Task: estimate the Boltzmann equation in r2SCAN+rVV10 result for tetragonal Ca1 La2 Se4 in I-42d.
Answer: fraction of the phonon thermal conductivity carried by interband tunneling at 300 K (r2SCAN BTE) 14.51 %, maximum-to-minimum directional phonon thermal conductivity ratio at 300 K from vdW-corrected r²SCAN 1.03, κ_lat along the lowest-conductivity axis (T = 300 K, r2SCAN+rVV10) 1.49 W m⁻¹ K⁻¹, r2SCAN+vdW average phonon linewidth-to-frequency ratio at 300 K 1.7 % and mean κ_lat at T = 300 K obtained by solving the phonon Boltzmann equation with r2SCAN force constants 1.51 W m⁻¹ K⁻¹

Q: What does r2SCAN+rVV10 give for Cd3ZnS4 in Pmn21?
A: The total magnetic moment per atom is 0.0 μB per atom.

Q: What does HSE06 with spin-orbit coupling give for rhombohedral Cd1 Hg1 Se1 Te1 in R3m?
A: The calculated E_gap is 0.1 eV.

Task: estimate the a model fitted to full electron-phonon transport (PBEsol, on bands fitted to HSE06's, with spin-orbit coupling) result for MgCdSi2P4 in I-4 (remark: not converged).
Answer: maximum p-type power factor (direction-averaged, from a model fitted to full matrix elements) 8.9 μW/(cm K²)